According to r2SCAN, an O atom (bonded to 2 In and 1 Ga; 2.57 Å from the defect) at interstitial H (charge -1; as H on metal; nearest metals In at 1.9 Å, In at 2.0 Å, Ga at 3.2 Å, Ga at 3.3 Å and Ga at 3.4 Å) in amorphous-phase InGaZnO₄ (remark: such values missed their lab check; a learned potential made the glass; usually not the lowest form at this charge; includes a lasting rearrangement of the glass; the sign means little, as η is near 1) has a quadrupole coupling C_Q of ¹⁷O of -2.40 MHz and a field-gradient asymmetry η of 0.95.